{"compound": "BiHo2O2", "space_group": "#139", "method": "r2SCAN", "real part ε1 of the complex permittivity for 633 nm light": 0.04, "imaginary permittivity ε″ at 633 nm": 0.47}
{"compound": "yttrium diselenide", "space_group": "#129", "method": "r2SCAN", "real part ε1 of the complex permittivity for 633 nm light": 1.5, "imaginary permittivity ε″ at 633 nm": 1.8}
{"compound": "Cu6Sc5Y", "space_group": "#71", "method": "r2SCAN", "real part ε1 of the complex permittivity for 633 nm light": -2.4, "imaginary permittivity ε″ at 633 nm": 8.1}
{"compound": "Ga2Mg3Zn4", "space_group": "#12", "method": "r2SCAN", "real part ε1 of the complex permittivity for 633 nm light": 1.5, "imaginary permittivity ε″ at 633 nm": 44}
{"compound": "PSc3", "space_group": "#62", "method": "r2SCAN", "real part ε1 of the complex permittivity for 633 nm light": -1.2, "imaginary permittivity ε″ at 633 nm": 15}
{"compound": "Hf3SnC", "space_group": "Cmcm", "method": "r2SCAN", "real part ε1 of the complex permittivity for 633 nm light": 3.8, "imaginary permittivity ε″ at 633 nm": 16}
{"compound": "Au3PdSr2", "space_group": "#25", "method": "r2SCAN", "real part ε1 of the complex permittivity for 633 nm light": 0.73, "imaginary permittivity ε″ at 633 nm": 9.2}
{"compound": "AgAuMg2", "space_group": "#123", "method": "r2SCAN", "real part ε1 of the complex permittivity for 633 nm light": -23, "imaginary permittivity ε″ at 633 nm": 21}
{"compound": "IrPdSi2", "space_group": "#26", "method": "r2SCAN", "real part ε1 of the complex permittivity for 633 nm light": 8.6, "imaginary permittivity ε″ at 633 nm": 17}
{"compound": "Er6Cu16Al7", "space_group": "Fm-3m", "method": "r2SCAN", "real part ε1 of the complex permittivity for 633 nm light": -9.1, "imaginary permittivity ε″ at 633 nm": 15}
{"compound": "BaMg2Zn", "space_group": "#160", "method": "r2SCAN", "real part ε1 of the complex permittivity for 633 nm light": -2.7, "imaginary permittivity ε″ at 633 nm": 10}
{"compound": "Y2Pt3GaSn4", "space_group": "P-4m2", "method": "r2SCAN", "real part ε1 of the complex permittivity for 633 nm light": 3.2, "imaginary permittivity ε″ at 633 nm": 21}